Simulation summary

| Crystal | Space group | Method | Maximum ρλ over the transport axes [×10⁻¹⁶ Ω m²] |
|---|---|---|---|
| Ca3FeN3 | P63/m | r²SCAN | 266 |